Computed values

| Formula | Case | Functional | Remark | Isotropic ⁶⁷Zn hyperfine coupling [MHz] | Principal ⁶⁷Zn hyperfine value (smallest in size) [MHz] | Principal ⁶⁷Zn hyperfine value (middle in size) [MHz] | Principal ⁶⁷Zn hyperfine value (largest in size) [MHz] |
|---|---|---|---|---|---|---|---|
| amorphous InGaZnO4 quenched at 3 K/ps | Zn atom (neighbours O at 1.90, 1.93 and 2.04 Å; H at 1.71 Å; nearest metal Zn at 2.79 Å; 1.71 Å from the defect) at interstitial H (charge 0; as H on metal; nearest metals Zn at 1.7 Å, Zn at 1.7 Å, Ga at 2.8 Å, In at 3.1 Å and In at 3.2 Å) | r2SCAN | a learned potential made the glass; the structure isn't a minimum in HSE06; the isotropic part lacks core polarization; this form is never the stable one in HSE06 | 1.1 | -0.9 | -11.3 | 15.4 |